First-principles data

olivine Mg2SiO4 was studied in HSE06, where its electronic permittivity equals 2.68, its lowest optical vibration at Γ equals 99 cm⁻¹ and its highest vibration at Γ, with the longitudinal shift equals 1082 cm⁻¹. ZrV2O6Br2 (P-3m1) was studied in r2SCAN, where its electronic permittivity equals 4.17, its lowest optical vibration equals 68 cm⁻¹, its highest vibration at Γ, with the longitudinal shift equals 993 cm⁻¹, its largest principal refractive index equals 2.08 and its largest principal Born charge of Zr equals 8.52 e. Within r2SCAN, Bi4Si3O12 (I-43d) is found to have an electronic permittivity of 3.93, a lowest optical vibration at Γ of 54 cm⁻¹ and a highest vibration at Γ, with the longitudinal shift of 994 cm⁻¹. CsLiZrSe3 (Cmcm) was studied in r2SCAN, where its electronic permittivity equals 6.57, its lowest optical vibration at Γ equals 27 cm⁻¹, its highest vibration at Γ, with the longitudinal shift equals 446 cm⁻¹ and its mean frequency of the polar vibrations equals 33 cm⁻¹. Within r2SCAN, CaBe2P2 (P-3m1) is found to have an electronic permittivity of 8.62. Within r2SCAN, Li2BaSiS4 (I-42m) is found to have an electronic permittivity of 4.27, a lowest optical vibration at Γ of 95 cm⁻¹, a highest vibration at Γ, with the longitudinal shift of 551 cm⁻¹ and a mean frequency of the polar vibrations of 162 cm⁻¹. Ba(N3)2 (C2/m) was studied in HSE06, where its electronic permittivity equals 2.62, its lowest optical vibration at Γ equals 67 cm⁻¹ and its highest vibration at Γ, with the longitudinal shift equals 2320 cm⁻¹. CsHf2Se3F3 (P-3) was studied in r2SCAN, where its electronic permittivity equals 5.62. Within r2SCAN, CaCd2As2 (P-3m1) is found to have an electronic permittivity of 11.63, a lowest optical vibration at Γ of 65 cm⁻¹, a highest vibration at Γ, with the longitudinal shift of 218 cm⁻¹ and a mean frequency of the polar vibrations of 149 cm⁻¹. InVO4 (I41/a) was studied in r2SCAN, where its electronic permittivity equals 5.32, its lowest optical vibration at Γ equals 131 cm⁻¹, its highest vibration at Γ, with the longitudinal shift equals 894 cm⁻¹ and its mean frequency of the polar vibrations equals 186 cm⁻¹. Sn3TeI2Br2 (P-3m1) was studied in r2SCAN, where its electronic permittivity equals 8.29. Within LDA, MoS2 (P63/mmc) is found to have an electronic permittivity of 12.74, a lowest optical vibration at Γ of 35 cm⁻¹, a highest vibration at Γ, with the longitudinal shift of 475 cm⁻¹, a mean Born charge of Mo of -1.05 e and a largest principal refractive index of 3.93. In experiments on it, the electronic permittivity is 15.2 (2H, in the basal plane, 298 K, Lorentz oscillator reflectance fit).